At the r2SCAN+rVV10 level, Al9Sb7Te3 (Cm) (no spin) shows a mass density of 4.13 g/cm³ and an atomisation energy per atom of 3.49 eV/atom.